DFT results

[r²SCAN+D3(BJ)] ordered ZrSe0.75Te1.25 (Pm, no. 6), two-dimensional crystal, 1 layer: formation energy per atom = -1.15 eV per atom
[AM05] RbKCu2H4 (F-43m): V/N = 14.2 Å3/atom
[PBEsol] AgNb3O8 (silver niobium oxide) (Cm, no. 8): formation energy per atom = -2.31 eV per atom
[r²SCAN] Hg2ZnTe3 (P3m1): formation energy per atom = -0.30 eV per atom